First-principles data

With r²SCAN+rVV10, we obtain for AlSi2Te6 in C2/c an E_form of -0.10 eV/atom.

Calculations on Cs10O3I4 in No. 139 with r²SCAN+rVV10 yield an E_form of -1.48 eV/atom.